DFT results

Task: estimate the SevenNet-l3i5 (machine-learned potential) result for the tungsten molybdenum nitride WMo7N8 (P-6m2).
Answer: polycrystalline shear modulus in the Voigt-Reuss-Hill approximation 118.1 GPa, Young's modulus (Voigt–Reuss–Hill average) 320.8 GPa, elastic stiffness coefficient c11 510.7 GPa, elastic stiffness coefficient c12 292.0 GPa, elastic stiffness coefficient c13 277.2 GPa and elastic stiffness coefficient c33 715.0 GPa

Task: estimate the MACE-MPA-0 (machine-learned potential) result for the cadmium mercury telluride Cd4HgTe5 (R3m).
Answer: polycrystalline shear modulus in the Voigt-Reuss-Hill approximation 12.30 GPa, Young's modulus (Voigt–Reuss–Hill average) 32.89 GPa, elastic stiffness coefficient c11 54.63 GPa, elastic stiffness coefficient c12 25.66 GPa, elastic stiffness coefficient c13 21.33 GPa and elastic stiffness coefficient c33 57.46 GPa

Q: What does PET-MAD-S 1.6 (machine-learned potential) give for the hafnium zirconium nitride Hf3ZrN4 (R-3m)?
A: The polycrystalline shear modulus in the Voigt-Reuss-Hill approximation is 130.5 GPa, the Young's modulus (Voigt–Reuss–Hill average) is 327.4 GPa, the elastic stiffness coefficient c11 is 386.5 GPa, the elastic stiffness coefficient c12 is 118.6 GPa, the elastic stiffness coefficient c13 is 161.7 GPa and the elastic stiffness coefficient c33 is 343.3 GPa.

Task: estimate the PET-MAD-S 1.6 (machine-learned potential) result for CN2Ti3 (C2/m).
Answer: polycrystalline shear modulus in the Voigt-Reuss-Hill approximation 167.9 GPa, Young's modulus (Voigt–Reuss–Hill average) 413.3 GPa, Poisson's ratio (Voigt–Reuss–Hill average) 0.230, longitudinal wave speed cL in a polycrystal 9.605 km/s, polycrystalline shear wave velocity 5.686 km/s and Debye temperature from elastic constants 876.7 K

Task: estimate the PET-OMAD-S (machine-learned potential) result for intermetallic AuCuSn2 (P3m1).
Answer: polycrystalline shear modulus in the Voigt-Reuss-Hill approximation 28.00 GPa, Young's modulus (Voigt–Reuss–Hill average) 75.64 GPa, elastic stiffness coefficient c11 110.4 GPa, elastic stiffness coefficient c12 72.77 GPa, elastic stiffness coefficient c13 61.35 GPa and elastic stiffness coefficient c33 151.1 GPa

Task: estimate the PET-OMat-S (machine-learned potential) result for intermetallic PdNi (P-6m2).
Answer: polycrystalline shear modulus in the Voigt-Reuss-Hill approximation 55.04 GPa, Young's modulus (Voigt–Reuss–Hill average) 149.7 GPa, elastic stiffness coefficient c11 258.7 GPa, elastic stiffness coefficient c12 142.6 GPa, elastic stiffness coefficient c13 130.2 GPa and elastic stiffness coefficient c33 286.3 GPa

Task: estimate the MACE-MPA-0 (machine-learned potential) result for Pd6NiPtGe4Si4 (Cm).
Answer: polycrystalline shear modulus in the Voigt-Reuss-Hill approximation 50.96 GPa, Young's modulus (Voigt–Reuss–Hill average) 135.2 GPa, highest Gamma-point phonon wavenumber of the calculated cell 326.3 cm-1, energy relative to the composition-weighted average of Pd3NiGe2Si2 and Pd3PtGe2Si2 in their Pm forms -0.030 meV per atom, Poisson's ratio (Voigt–Reuss–Hill average) 0.327 and longitudinal wave speed cL in a polycrystal 4.747 km/s

Q: What does GGA-PBE give for WC-type zirconium monosulfide (remark: doubtful: differences from other cells or methods may come from unequal k-meshes, smearings or other settings)?
A: The polycrystalline shear modulus in the Voigt-Reuss-Hill approximation is 86.70 GPa, the Young's modulus (Voigt–Reuss–Hill average) is 215.6 GPa, the elastic stiffness coefficient c11 is 212.3 GPa, the elastic stiffness coefficient c12 is 90.31 GPa, the elastic stiffness coefficient c13 is 97.16 GPa and the elastic stiffness coefficient c33 is 277.7 GPa.

Q: What does PET-OMAD-S (machine-learned potential) give for Al8As5Bi2Sb (I-42m)?
A: The polycrystalline shear modulus in the Voigt-Reuss-Hill approximation is 29.77 GPa, the Young's modulus (Voigt–Reuss–Hill average) is 76.00 GPa, the highest Gamma-point phonon wavenumber of the calculated cell is 356.8 cm-1, the energy relative to the composition-weighted average of Al4Sb3Bi and Al4As3Bi in their P-4m2 forms is 8.851 meV per atom, the Poisson's ratio (Voigt–Reuss–Hill average) is 0.277 and the longitudinal wave speed cL in a polycrystal is 4.591 km/s.

Q: What does EAM (force field) give for intermetallic Co3Pt3Ni2 (R3m)?
A: The polycrystalline shear modulus in the Voigt-Reuss-Hill approximation is 61.64 GPa, the Young's modulus (Voigt–Reuss–Hill average) is 167.4 GPa, the elastic stiffness coefficient c11 is 290.5 GPa, the elastic stiffness coefficient c12 is 157.0 GPa, the elastic stiffness coefficient c13 is 140.3 GPa and the elastic stiffness coefficient c33 is 309.9 GPa.

Task: estimate the PET-OMat-S (machine-learned potential) result for GeNi2Si (Pmc21).
Answer: polycrystalline shear modulus in the Voigt-Reuss-Hill approximation 55.95 GPa and Young's modulus (Voigt–Reuss–Hill average) 149.0 GPa

Task: estimate the SevenNet-l3i5+D3(BJ) (machine-learned potential) result for SnGeSi2O8 (Pm).
Answer: polycrystalline shear modulus in the Voigt-Reuss-Hill approximation 141.6 GPa, Young's modulus (Voigt–Reuss–Hill average) 356.0 GPa, highest Gamma-point phonon wavenumber of the calculated cell 895.4 cm-1, Poisson's ratio (Voigt–Reuss–Hill average) 0.257, longitudinal wave speed cL in a polycrystal 8.816 km/s and polycrystalline shear wave velocity 5.042 km/s

Q: What does PET-OMat-S (machine-learned potential) give for intermetallic IrNi2Cu (Pmmm)?
A: The polycrystalline shear modulus in the Voigt-Reuss-Hill approximation is 87.94 GPa, the Young's modulus (Voigt–Reuss–Hill average) is 230.4 GPa, the Poisson's ratio (Voigt–Reuss–Hill average) is 0.310, the longitudinal wave speed cL in a polycrystal is 4.992 km/s, the polycrystalline shear wave velocity is 2.619 km/s and the Debye temperature from elastic constants is 380.1 K.

Q: What does GFN1-xTB (tight binding) give for the indium gallium phosphide In3Ga2P5 (Imm2)?
A: The polycrystalline shear modulus in the Voigt-Reuss-Hill approximation is 31.96 GPa, the Young's modulus (Voigt–Reuss–Hill average) is 83.40 GPa, the highest Gamma-point phonon wavenumber of the calculated cell is 360.6 cm-1, the Poisson's ratio (Voigt–Reuss–Hill average) is 0.304, the empirical Vickers hardness estimate is 4.827 GPa and the longitudinal wave speed cL in a polycrystal is 5.120 km/s.

Task: estimate the PET-OMat-S (machine-learned potential) result for CaCdI2Mg2N2 (Cmm2).
Answer: polycrystalline shear modulus in the Voigt-Reuss-Hill approximation 12.61 GPa, Young's modulus (Voigt–Reuss–Hill average) 34.12 GPa, highest Gamma-point phonon wavenumber of the calculated cell 513.8 cm-1 and energy relative to the composition-weighted average of Mg3CdN2I2 and Ca3CdN2I2 in their Cmm2 forms -10.23 meV per atom

Q: What does MACE-MPA-0 (machine-learned potential) give for TaTiZnSi (Fmmm)?
A: The polycrystalline shear modulus in the Voigt-Reuss-Hill approximation is 50.45 GPa, the Young's modulus (Voigt–Reuss–Hill average) is 137.7 GPa and the highest Gamma-point phonon wavenumber of the calculated cell is 316.3 cm-1.

Q: What does GGA-PBE give for NaBiZrTiO6 (Cm)?
A: The polycrystalline shear modulus in the Voigt-Reuss-Hill approximation is 23.89 GPa, the Young's modulus (Voigt–Reuss–Hill average) is 61.14 GPa, the highest Gamma-point phonon wavenumber of the calculated cell is 827.9 cm-1, the energy relative to the composition-weighted average of NaBiTi2O6 and NaBiZr2O6 in their C2/m forms is 2.981 meV per atom, the Poisson's ratio (Voigt–Reuss–Hill average) is 0.280 and the longitudinal wave speed cL in a polycrystal is 4.088 km/s.

Task: estimate the PET-OMat-S (machine-learned potential) result for NiAl5 (P2/m).
Answer: polycrystalline shear modulus in the Voigt-Reuss-Hill approximation 34.56 GPa, Young's modulus (Voigt–Reuss–Hill average) 92.79 GPa, Poisson's ratio (Voigt–Reuss–Hill average) 0.343, longitudinal wave speed cL in a polycrystal 6.336 km/s, polycrystalline shear wave velocity 3.100 km/s and Debye temperature from elastic constants 421.3 K

Q: What does PET-OMat-S (machine-learned potential) give for GeSiTi2 (C2/m)?
A: The polycrystalline shear modulus in the Voigt-Reuss-Hill approximation is 43.73 GPa and the Young's modulus (Voigt–Reuss–Hill average) is 117.1 GPa.

Task: estimate the GGA-PBE result for BaO6SnSrTi (Pmm2).
Answer: polycrystalline shear modulus in the Voigt-Reuss-Hill approximation 80.81 GPa, Young's modulus (Voigt–Reuss–Hill average) 200.1 GPa, highest Gamma-point phonon wavenumber of the calculated cell 724.8 cm-1, Poisson's ratio (Voigt–Reuss–Hill average) 0.238, longitudinal wave speed cL in a polycrystal 6.295 km/s and polycrystalline shear wave velocity 3.690 km/s

Task: estimate the MACE-MPA-0 (machine-learned potential) result for the niobium tungsten chromium nitride NbWCr2N2 (P4/nmm).
Answer: polycrystalline shear modulus in the Voigt-Reuss-Hill approximation 99.90 GPa, Young's modulus (Voigt–Reuss–Hill average) 267.1 GPa, elastic stiffness coefficient c11 446.6 GPa, elastic stiffness coefficient c12 252.6 GPa, elastic stiffness coefficient c13 169.2 GPa and elastic stiffness coefficient c33 401.1 GPa

Q: What does r²SCAN give for CaS2Se2Sn3 (P4/mmm)?
A: The polycrystalline shear modulus in the Voigt-Reuss-Hill approximation is 31.00 GPa, the Young's modulus (Voigt–Reuss–Hill average) is 78.48 GPa and the highest Gamma-point phonon wavenumber of the calculated cell is 200.6 cm-1.

Q: What does PET-OMat-S (machine-learned potential) give for NiCuAl2 (Imm2)?
A: The polycrystalline shear modulus in the Voigt-Reuss-Hill approximation is 74.33 GPa, the Young's modulus (Voigt–Reuss–Hill average) is 184.6 GPa, the Poisson's ratio (Voigt–Reuss–Hill average) is 0.242, the longitudinal wave speed cL in a polycrystal is 6.224 km/s, the polycrystalline shear wave velocity is 3.632 km/s and the Debye temperature from elastic constants is 510.3 K.

Task: estimate the MACE-MPA-0 (machine-learned potential) result for the manganese iron titanium oxide MnFeTi4O8 (F-43m).
Answer: polycrystalline shear modulus in the Voigt-Reuss-Hill approximation 19.82 GPa, Young's modulus (Voigt–Reuss–Hill average) 56.97 GPa, highest Gamma-point phonon wavenumber of the calculated cell 564.9 cm-1 and energy relative to the composition-weighted average of MnTi2O4 and FeTi2O4 in their Fd-3m forms 8.898 meV per atom